Li2Nb3N4 (lithium niobium nitride) (R-3m, #166) | r2SCAN | B_0: 196 GPa
PtGa2Te2 (platinum gallium telluride) (R-3m, #166) | r2SCAN | B_0: 33 GPa
Re-Os-Pt compound Re3Os4Pt (P-6m2, #187) | r2SCAN | B_0: 402 GPa
SnHfRb2Cs6O8 (P21, #4) | r2SCAN | B_0: 30 GPa
ferric niobate (P21/c, #14) | r2SCAN+U | B_0: 210 GPa
Zr3TiO8 (P21/c) | r2SCAN+rVV10 | B_0: 202 GPa
CoBe4B (cobalt beryllium boride) (R3m, #160) | r2SCAN | B_0: 192 GPa
Fe-Ga compound Fe2Ga (Cmmm, #65) | r2SCAN | B_0: 145 GPa
La3BiO7 (lanthanum bismuth oxide) (Cmcm, #63) | r2SCAN | B_0: 120 GPa
Be15FeO16 (beryllium iron oxide) (Cm, #8) | r2SCAN+U | B_0: 214 GPa
YAlSi (yttrium aluminum silicide) (P63/mmc, #194) | r2SCAN | B_0: 89 GPa
Sc3H2S2 (R-3m, #166) | r2SCAN | B_0: 104 GPa
Na3Au2InO4 (sodium gold indium oxide) (I222, #23) | r2SCAN | B_0: 40 GPa
NbW2C3 (niobium tungsten carbide) (P-6m2, #187) | PBEsol | B_0: 372 GPa
ZnLuPO (R-3m, #166) | r2SCAN+rVV10 | B_0: 117 GPa
SnLi3Sb3Te7 (R3, #146) | r2SCAN | B_0: 27 GPa
CoCu5AgBe3 (P4mm) | r2SCAN | B_0: 157 GPa
Ca2Al3Zr14N19 (R3m) | r2SCAN | B_0: 228 GPa
RbCuHfTe3 (Cmcm) | r2SCAN+rVV10 | B_0: 31 GPa
HgCa2AsP (Cmc21, #36) | r2SCAN+rVV10 | B_0: 53 GPa
CaPdO3 (Cmcm) | r2SCAN+rVV10 | B_0: 168 GPa
Li2CrO3 (lithium chromium oxide) (C2/m, #12) | r2SCAN | B_0: 132 GPa
Zn8Si18O41(BO3)2 (P1) | r2SCAN | B_0: 39 GPa
NaMn2Te3 (sodium manganese telluride) (C2/m, #12) | r2SCAN | B_0: 18 GPa